Within DFT-r2SCAN, brittle cleavage along a (100) sheet of Cu solutes occupying Ti lattice sites in TiN in Fm-3m, cubic (2.79 Cu per nm² or 1 per 4 primitive cells of the plane, neutral cell, cut between atomic planes 2.12 Å apart, with Ti and N outermost on both sides, with Cu in the crystal before cleaving) is found to have a net Bader charge of copper of 0.78 e, a shortest copper-nitrogen distance of 2.167 Å and a dilation normal to the plane of the sheet of 0.03 Å. an O vacancy with added F near the interface of SiO2 on Si(001) (model 3) (0.4 Å into the amorphous SiO2 from interface 1) was studied in TASK (remark: one site in one model; one charge is only metastable; the passivant doesn't stay bonded at the defect; its rebonding leaves an atom further out short of a bond; its depth differs with its charge; the same calculation in HSE06 missed its lab check), where its (+1/0) charge transition level above the Si VBM equals -0.17 eV. the dissociation of adsorbed MoF6 into adsorbed MoF5 and F on O-precovered Mo(321) (10.8 O atoms per nm²) (1.11 nm² cell) was studied in rev-vdW-DF2 (remark: this method missed its lab check on clean surfaces' barriers; the layer rearranges into a higher form than its reference, and a lower one may exist; further bonds break past the saddle), where its TS energy vs. gas-phase reactant equals -1.36 eV. Al on Si's site next to Be on Si's site in 4H-SiC in P63mc (in its lowest form at each charge) was studied in DFT-HSE06 (remark: the spin is unsure; not checked against measurements), where its Ω_rel for q = -1 with E_F at the valence-band maximum equals 3.3 Å3, its trace of the relaxation volume tensor for q = -1, E_F at the CBM equals 2.9 Å3, its ∂E^f/∂ε_biax, (001) plane, tensile ε > 0, q = -1, E_F = VBM equals 3 meV/%, its lowest slope of formation energy vs. tensile strain among defect orientations, uniaxial stress along [100], charge -1, Fermi level at the valence band maximum equals -17 meV/% and its maximum strain derivative of the defect formation energy over orientations, uniaxial tension along [100], charge state -1, Fermi level at the VBM equals 38 meV/%. Within PW6B95-D3(BJ)//ωB97X-D3(BJ), the gas-phase protolysis W((CH3)3CN)2(N(CH3)2)2 + N2H4 → W((CH3)3CN)2(N(CH3)2)(NH2NH) + HN(CH3)2 (remark: the same calculation in ωB97M-V missed its lab check on transition metals' reaction enthalpies) is found to have a ΔH_rxn at 298 K of 3.9 kJ/mol. the Mo(110)/w-Al0.67Sc0.33N(0001)/Mo(110) capacitor in short circuit (8 cation planes thick, ordered alloy with zigzag chains of the rarer cation, bcc Mo strained to fit the film, single domain, with In in place of all the outermost cations at its top interface, polarized toward the top interface) was studied in PBEsol with a finer k-mesh on r2SCAN+rVV10 geometries (remark: the same calculation in HSE06 missed its lab check; an interface reacted), where its electron barrier height for polarization directed away from the interface equals 0.66 eV, its electron SBH at the interface on the head side of the polarization vector equals 0.86 eV, its Schottky barrier for holes Φ_Bp (P away from the contact) equals 2.09 eV and its p-type SBH (polarization into the interface) equals 1.90 eV. Within transition-state theory on PBEsol with r2SCAN+rVV10's prefactor, a single Ag adatom on uncoated InP(110) (remark: the same calculation in r2SCAN+rVV10 missed its lab check on barriers) is found to have a site-to-site jump frequency per path along the easiest direction at 25 °C of 1.6e+08 s⁻¹, a site-to-site jump frequency per path along the easiest direction at 100 °C of 9.9e+08 s⁻¹, a site-to-site jump frequency per path along the easiest direction at 250 °C of 7.8e+09 s⁻¹ and a site-to-site jump frequency per path along the easiest direction at 400 °C of 2.5e+10 s⁻¹. Within ωB97M-V/C-PCM//B3LYP-D4, hydrolytic cleavage of the titanium–oxygen bond of the TiO2 model compound Ti(OH)3-OTi(OH)3 by H3O⁺ in aqueous acid (4 further explicit waters, etchant at 1 mol/L, hydrolysis) (remark: this method missed its lab check; includes the metal's uptake of water; the metal may hold too few waters; forms with a further bridge, which can be much lower, were left out) is found to have a ΔG(separated reactants → reactant complex) at 25 °C of -45.4 kJ/mol, a Gibbs free energy of activation for Ti–O bond cleavage at 25 °C relative to the separated reactants of 15.6 kJ/mol and a G(product complex) − G(separated reactants) at 25 °C of -14.3 kJ/mol. zinc-blende-type ZnO alloyed with Li and Al at cation fractions of 4.17% and 4.17%, respectively (stress-free, one quasi-random Zn44Li2Al2O48 cell) was studied in DFT-r2SCAN (remark: not checked against measurements), where its lattice constant a equals 4.536 Å. Within DFT-HSE06, a vacancy–W defect pair (VZn–WIn) in InGaZnO4 in P2/m, monoclinic (Ga and Zn ordered in rows, charge 0, spin 1/2, on the In site with 6 O at a mean 2.19 Å, about C1 symmetry, nucleus: In with 6 O at 2.15 to 2.22 Å, 3.32 Å from the atom with the most spin) (remark: sensitive to the k-mesh; rough, as it's sensitive to the k-mesh; the isotropic part lacks core polarization) is found to have an A_iso(¹¹⁵In) of 193 MHz and an anisotropic ¹¹⁵In hyperfine interaction constant b (A∥ = a + 2b) of 2.72 MHz. A Ga atom (bonded to 4 O; 3.90 Å from the defect) at interstitial H (charge -1; as a hydroxyl; nearest metals Ga at 2.3 Å, Ga at 2.3 Å, Zn at 2.8 Å, Zn at 3.0 Å and In at 3.0 Å) in amorphous multicomponent oxide with In, Ga and Zn cations in a mole ratio of 1:2:1 was studied in DFT-r2SCAN (remark: such values missed their lab check; a learned potential made the glass; metals trap two of the electrons, and in HSE06 such forms are almost never as stable as charge +1; includes a lasting rearrangement of the glass), where its ⁷¹Ga NMR quadrupolar coupling parameter C_Q equals -17.8 MHz and its asymmetry parameter η of the electric field gradient tensor equals 0.79. CHOH on the methylcyclopentadienyl-modified Rh(111) slab (initial MeCp surface density 1.9 per nm²) (1.57 nm² cell) was studied in optB88-vdW//rev-vdW-DF2 (remark: the same calculation in rev-vdW-DF2 missed its lab check on clean surfaces), where its ΔE_f (vs. CH4(g), H2O(g), H2(g)) equals 1.18 eV. Ir(cyclo[C(CH2)CHCHCHCH])(chd)* dissociation on Ir(111) (forming Ir(chd)* + cyclo[C(CH2)CHCHCHCH]*) (chd: 1,3-cyclohexadiene) was studied in harmonic transition-state theory on RPBE//rev-vdW-DF2 (remark: an adsorbate's ring lies on the surface, and has nearly left its metal), where its log₁₀ of the forward rate constant k_f (s⁻¹) at 200 °C equals 10.8, its log₁₀ of the forward rate constant k_f (s⁻¹) at 300 °C equals 11.2 and its log₁₀ of the forward rate constant k_f (s⁻¹) at 400 °C equals 11.6. A gain peak (mostly the umbrella of CH3 bonded to Si) in the infrared difference spectrum (after less before, reacting groups only, field normal to the surface, 20 cm-1 line width) of the step SiMe3(NMe2) → SiMe3* + NMe2* on adsorbate-free Cu(111) (0.9 nm² cell) was studied in r2SCAN+rVV10 (remark: such values missed their lab check in r2SCAN+rVV10; the product may have lower forms), where its harmonic wavenumber equals 1251 cm^-1. Within PBEsol ΔSCF on r2SCAN+rVV10 geometries, a Ti atom (in I3Ti; bonded to 3 I, and to Cl of the surface) of reacted TiI4 (split into ClI3Ti (with Cl from the slab, with no bond to the surface) and I (on Si)) on Si(100)-(2×1), with one Cl on each dimer atom (coverage 0.85 per nm²) (remark: not checked against measurements; other products may be lower; less sure, as electrons probably drifted into a level that the hole pulls down; less sure for a transition metal in a compound) is found to have a core-level Ti 2p3/2 binding-energy shift (relative to Ti bonded to 4 I in gaseous titanium tetraiodide) of -0.72 eV. the product complex for the gas-phase protonolysis reaction Rh(CH2CHCH2)(CO)2 + HBr → RhBr(CO)2 + CH3CHCH2 (singlet) was studied in ωB97X-D3(BJ), where its relative entropy at 298 K and 1 bar (vs. separated reactants) equals -130.6 J/(mol K) and its Hirshfeld fragment charge (first reactant) equals 0.28 e.